Simulation summary

At the HISS level, a Si dangling bond (backed by three N) near the interface of SiO2 on Si3N4 (2.0 Å from interface 1 on the amorphous Si3N4 side) (remark: one site in one model; the same calculation in HSE06 missed its lab check) shows an E(+1/0) − E_V, with E_V of amorphous Si3N4 of 1.52 eV and an E(0/-1) − E_V, with E_V of amorphous Si3N4 of 3.42 eV.